DFT results

formula & space group & theory & result \\
\hline
HfFe$_{4}$Cu & F-43m, cubic & DFT (r2SCAN) & Fe–Fe nearest-neighbor distance 2.41 Å; NN Fe–Cu separation 2.84 Å; NN Hf–Fe separation 2.84 Å \\
PuAu$_{2}$Zn & R-3m, rhombohedral & DFT (r2SCAN) & atomic volume 21 Å3/atom \\
Ca$_{3}$Ni$_{2}$Si$_{2}$ & Pbcm, orthorhombic & DFT (r2SCAN) & Ca 3d PDOS at E$_{F}$ (states/eV/Ca atom) 0.22; Ni 3d PDOS at E$_{F}$ (states/eV/Ni atom) 0.40; Si 3p PDOS at E$_{F}$ (states/eV/Si atom) 0.38 \\
Ag2NiTeO6 & P-1 & r2SCAN+U & NN Te–O separation 1.89 Å; NN Ni–O separation 1.99 Å; NN Ag–O separation 2.17 Å \\
Ba2PdHfO6 & Fm-3m & DFT (r2SCAN) & elastic constant C$_{11}$ 334 GPa; elastic constant C$_{12}$ 85.1 GPa; elastic constant C$_{44}$ 92.0 GPa \\
BaPtIn$_{3}$ & I4mm, tetragonal & DFT (r2SCAN) & ε$_{2}$ at 0.5 eV excluding the intraband (Drude) term 45; ε$_{2}$ at 0.75 eV excluding the intraband (Drude) term 25; ε$_{2}$ at 1 eV excluding the intraband (Drude) term 31; ε$_{2}$ at 1.25 eV excluding the intraband (Drude) term 34; ε$_{2}$ at 1.5 eV excluding the intraband (Drude) term 27; ε$_{2}$ at 2 eV excluding the intraband (Drude) term 12 \\
CoNiAl$_{2}$ & P4/mmm, tetragonal & DFT (r2SCAN) & intraband plasma frequency 6.12 eV; RMS Fermi velocity 7.12 ×10⁵ m/s; product of resistivity and mean free path 9.69 ×10⁻¹⁶ Ω m²; plasma frequency along the direction where it is lowest 5.56 eV; largest intraband plasma frequency 6.37 eV; product of resistivity and electron mean free path along the most favourable axis 8.87 ×10⁻¹⁶ Ω m² \\
AgAlP2S6 & C2 & r2SCAN+rVV10 & Ag 4d electron count per atom (filled states) 9.9; mean energy of the filled silver 4d states measured from the valence band edge -2.98 eV; Al 3p electron count per atom (filled states) 1.7; P 3p electron count per atom (filled states) 2.9; S 3p electron count per atom (filled states) 4.5; mean energy of the filled sulfur 3p states measured from the valence band edge -3.28 eV \\
PdSbO$_{4}$ & Pnc2, orthorhombic & DFT (r2SCAN) & net magnetic moment μ 0.0 Bohr magnetons per atom \\
K$_{2}$HfH$_{6}$ & P-62m, hexagonal & r2SCAN shifted to the HSE06 gap & photon energy at which the direct absorption coefficient reaches 1 μm⁻¹ 5.24 eV; calculated excess of the optical onset over the energy gap 0.36 eV; photon energy at which the direct absorption coefficient reaches 10 μm⁻¹ 5.26 eV; absorption coefficient at 589 nm from direct transitions 0.00 per μm; theoretical maximum power conversion efficiency of a 0.5 μm thick solar cell from direct absorption 0.0 % \\
Zr$_{4}$Rh & I4/m, tetragonal & DFT (r2SCAN) & L* value 81; redness (a*) 0.00; CIELAB b* 5; colour coordinate C* (CIELAB) 5 \\
barium hexafluoroantimonate & P-1, triclinic & r2SCAN+SOC & hole-band spin splitting 0.00 meV; coefficient α of the SOC-induced valence-band spin splitting 0.00 eV Å; conduction band spin-splitting energy 0.00 meV; spin-splitting coefficient α for conduction electrons 0.00 eV Å \\
SrMo$_{2}$Si$_{2}$C & P4/mmm, tetragonal & DFT (r2SCAN) & NN Mo–C separation 2.11 Å; Si–Si nearest-neighbor distance 2.53 Å; NN Sr–C separation 2.80 Å \\
ZnV$_{2}$O$_{2}$F$_{8}$ & P-1, triclinic & r2SCAN+rVV10 & Zn 3d electron count per atom (filled states) 9.9; mean energy of the filled zinc 3d states measured from the valence band edge -2.36 eV; V 3d electron count per atom (filled states) 2.8; mean energy of the filled vanadium 3d states measured from the valence band edge -2.68 eV; O 2p electron count per atom (filled states) 4.3; mean energy of the filled oxygen 2p states measured from the valence band edge -1.04 eV \\
SrBiO$_{3}$ & R-3c, rhombohedral & DFT (r2SCAN) & magnitude of the Bi quadrupole coupling constant 33.5 MHz; highest pure quadrupole resonance frequency of bismuth 5.59 MHz; zz component of the O electric-field-gradient tensor in its principal axis system 10.8 ×10²¹ V/m²; η$_{Q}$(O) 0.09; magnitude of the O quadrupole coupling constant 6.70 MHz; highest pure quadrupole resonance frequency of oxygen 2.01 MHz \\
ferrous pyrophosphate & P2$_{1}$/c, monoclinic & r2SCAN+U & elastic constant C$_{11}$ 156 GPa; elastic constant C$_{12}$ 108 GPa; elastic constant C$_{13}$ 63.1 GPa; elastic constant C$_{22}$ 228 GPa; elastic constant C$_{23}$ 81.5 GPa; elastic constant C$_{33}$ 131 GPa \\